Simulation summary

According to HSE06, a Bi_Zn center (site 4 of 5) in 15R-zinc monosulfide (sublattice concentration 1/15) (remark: doubtful: it includes the strain energy of another functional's geometry) has a substitution energy of 3.54 eV. According to LDA, Cu2SiTe3 (Cc, no. 9) (remark: doubtful: it includes the strain energy of another functional's geometry) has an energy of formation of 0.10 eV/atom. In the lab, SrTiO3 (perovskite) shows a band gap of 3.2 eV (approximate value). At the GW (G₀W₀@HSE06) level, strontium titanium trioxide (Imma, no. 74) shows a theoretical widest gap near the Fermi level of 3.697 eV and a theoretical gap between filled and empty levels of 3.697 eV. According to PBEsol, a neutral V_Sr center (site 1 of 2) in Sr3TiCr2O9 (P3m1, no. 156) (periodic cell with 45 atoms) has a density of states within about 0.4 eV of the Fermi level of 0.394 states/eV per atom, a net spin moment of the cell of 0.003 μB and a largest spin moment on one atom of 1.037 μB. According to optB86b-vdW, Cr2Pd4AgAu (I4/mmm, no. 139) (remark: doubtful: it includes the strain energy of another functional's geometry) has an energy of formation of -0.01 eV/atom. At the MS-B86bl level, an I_Te center (site 2 of 2) in La8Bi3Te4Se (R-3m, no. 166) (sublattice concentration 1/8) shows a density of states within about 0.4 eV of the Fermi level of 0.550 states/eV per atom. At the r2SCAN level, the (1 0 0) surface of ZrNi2Al5 (I4/mmm, no. 139) (6.0 Å slab) shows a surface energy of 1.89 J/m2. According to r2SCAN, a Se_P center in palladium triphosphide (Im-3, no. 204) (sublattice concentration 1/24) has a density of states within about 0.4 eV of the Fermi level of 0.373 states/eV per atom. At the LDA level, Sb substituting for As (site 2 of 2) in Y4SiAs2Se (I-4m2) (1 in 8) (remark: doubtful: it includes the strain energy of another functional's geometry) shows a substitution energy of 1.12 eV. At the PBEsol level, CdZn5O6 (Cm) shows an energy of formation of -1.39 eV/atom. At the HSE06 level, the (10-10) surface of Y3ZnGa3Ge2 (P-62m, no. 189) (6.1 Å slab) shows a density of states within about 0.2 eV of the Fermi level of 0.244 states/eV per atom. At the PET-OMat-S (machine-learned potential) level, a Ni_Au center in LaAuZn2Ge (I4mm, no. 107) (sublattice concentration 1/5) shows a substitution energy of 0.57 eV. At the rVV10 level, a 2D sheet of CdAt2 (R-3m, no. 166) (N = 3 layers) shows an electron affinity of 4.59 eV. At the r2SCAN+SOC level, Au6In5Bi (R32, no. 155) shows a density of states within about 0.4 eV of the Fermi level of 0.353 states/eV per atom. According to HSE06, the (10-10) surface of SrAu2In (P63/mmc, no. 194) (4.1 Å slab) (remark: doubtful: it includes the strain energy of another functional's geometry) has a surface energy of 0.85 J/m2. At the PBEsol level, Mn6BSi2 (P-62m) shows a net moment of 0.80 μB/atom.